Au4AlGa3O8 in P1 was studied in PBEsol, where its atomic volume equals 15 Å³ per atom.
Within PBEsol, SnGe<sub>12</sub>Pb<sub>3</sub> in Pm, No. 6 is found to have an atomic volume of 27 Å³ per atom.
AuCu3Sn4 in P-3m1 was studied in PBEsol (remark: without LO-TO splitting), where its ω<sub>max</sub>(Γ) equals 233 1/cm.
Within PBEsol+DMFT, TiMoCo3Pt3 in P-4m2 is found to have a maximum PM-phase persistent d-shell moment of 0.979 Bohr magnetons, a largest instantaneous d-shell moment m<sub>inst</sub> of 1.790 Bohr magnetons and a mass enhancement m*/m of 1.927.
CdSn3S3Te in R3m was studied in PBEsol, where its heat of formation equals -0.3 eV per atom.
Cu<sub>2</sub>GaAlO<sub>4</sub> in P-3m1, No. 164 (-0.8% biaxial strain in the (0001) plane) was studied in revTPSS (remark: doubtful), where its m<sub>h</sub>* (harmonic average over directions) equals 2.568 m_0.
Within HSE06+D3, C<sub>7</sub>H<sub>8</sub>N<sub>4</sub>Te in P2<sub>1</sub>, No. 4 (-2% biaxial strain in the (010) plane) is found to have an atomic volume of 11 Å³ per atom.
Within PBEsol, Ru<sub>6</sub>Al<sub>5</sub>Ge in Cmmm, No. 65 is found to have an atomic volume of 13 Å³ per atom.